Simulation summary

monoclinic Ac2ScMoO6 (space group P21/c)
functional: r²SCAN+U
m_e*[010]: 0.75 m_e
electron mass 2° off the a-axis: 1.3 m_e
electron mass 2° off the ab-plane normal: 11 m_e

Pu2Cl3F2 (space group C2/m)
functional: r2SCAN
enthalpy of formation: -3.05 eV atom⁻¹

rhombohedral HfZnPN (space group R-3m)
functional: r2SCAN
elastic constant C11: 237 GPa
elastic constant C12: 111 GPa
elastic constant C13: 69.2 GPa
elastic constant C33: 231 GPa
elastic constant C44: 58.6 GPa
elastic constant C14: -20.7 GPa

orthorhombic BaPdBiSb (space group Cmcm)
functional: r²SCAN+rVV10
elastic constant C44: 24.3 GPa
elastic constant C55: 22.1 GPa
elastic constant C66: 28.8 GPa

monoclinic Zr2VNi4As4 (space group Pm)
functional: r2SCAN
net magnetic moment μ: 0.11 μ_B/atom

cubic Ag2Se (space group Fm-3m)
functional: r2SCAN
absorption cross section per unit volume of a small sphere in water from 400 to 700 nm: 13 μm²/μm³
absorption cross section per unit volume of a small sphere in water from 700 to 1350 nm: 5.5 μm²/μm³

cubic Ba2ZnNpO6 (space group Fm-3m)
functional: r²SCAN+U
average atomic basin volume of barium from Bader analysis: 22.4 Å³
average atomic basin volume of zinc from Bader analysis: 8.8 Å³
average atomic basin volume of neptunium from Bader analysis: 13.3 Å³
average atomic basin volume of oxygen from Bader analysis: 13.2 Å³

hexagonal Zr4AuC3 (space group P63/mmc)
functional: r2SCAN
absorption cross section per unit volume of a small sphere in water from 400 to 700 nm: 16 μm²/μm³
absorption cross section per unit volume of a small sphere in water from 700 to 1350 nm: 5.9 μm²/μm³